DFT results

Compound & Case & Method & Remark & Result \\
\hline
gas-phase oxidative addition Cu(hfac) + H2O → CuH(hfac)(OH) & hfac: hexafluoroacetylacetonate & ωB97X-D3(BJ) & - & entropy change from separated reactants to the transition state on the singlet potential energy surface at 298 K and 1 bar -143.0 J/(mol K); change in zero-point energy on going from the free reactants to the singlet transition state -2.7 kJ mol⁻¹ \\
the gas-phase abstraction Sc(Me-amd)Cp2 + OH → Sc(CH3NC(CH2)NCH3)Cp2 + H2O & Me-amd: N,N'-dimethylacetamidinate & ωB97X-D3(BJ) & - & entropy of activation at 298 K and 1 bar (doublet pathway, from separated reactants) -154.4 J/(mol K); ΔE$_{ZPE}$ (doublet TS minus separated reactants) -4.1 kJ mol⁻¹ \\
gas-phase reaction SiHCl$_2$F + HF → SiHClF$_2$ + HCl & - & ωB97X-D3(BJ) & - & entropy change from separated reactants to the transition state on the singlet potential energy surface at 298 K and 1 bar -142.0 J/(mol K); change in zero-point energy on going from the free reactants to the singlet transition state 1.7 kJ mol⁻¹ \\
gas-phase reaction Al(Me-amd)(CH3)2 → Al(CH3)3 + CH3NCNCH3 & Me-amd: N,N'-dimethylacetamidinate & PBE0-D3(BJ) & the same calculation in ωB97M-V missed its lab check on main-group barriers; the saddle lies below the separated products; a bond opens before this saddle, over an unknown barrier & activation entropy of an individual reaction step at 298 K and 1 bar 16 J/(mol K) \\
gas-phase ligand exchange between InH$_2$F and SiH$_4$ to form InH$_3$ and SiH$_3$F & - & ωB97X-D3(BJ) & - & entropy change from separated reactants to the transition state on the singlet potential energy surface at 298 K and 1 bar -135.5 J/(mol K); change in zero-point energy on going from the free reactants to the singlet transition state 7.7 kJ mol⁻¹ \\
gas-phase ligand exchange MoO$_2$Br$_2$ + CH$_3$C(O)OH → MoO$_2$(CH$_3$C(O)O)Br + HBr & - & ωB97X-D3(BJ) & - & entropy change from separated reactants to the transition state on the singlet potential energy surface at 298 K and 1 bar -175.7 J/(mol K); change in zero-point energy on going from the free reactants to the singlet transition state -8.8 kJ mol⁻¹ \\
gas-phase abstraction Ir(Me-amd)(CO)$_2$ + Cl → Ir(CH$_3$NC(CH$_3$)NCH$_2$)(CO)$_2$ + HCl & Me-amd: N,N'-dimethylacetamidinate & ωB97X-D3(BJ) & - & entropy of activation at 298 K and 1 bar (doublet pathway, from separated reactants) -138.4 J/(mol K); ΔE$_{ZPE}$ (doublet TS minus separated reactants) -7.2 kJ mol⁻¹ \\
gas-phase abstraction reaction of ScBr$_3$ with GeH$_3$ to give ScBr$_2$ and GeH$_3$Br & - & ωB97X-D3(BJ) & - & entropy of activation at 298 K and 1 bar (doublet pathway, from separated reactants) -147.6 J/(mol K); ΔE$_{ZPE}$ (doublet TS minus separated reactants) 10.0 kJ mol⁻¹ \\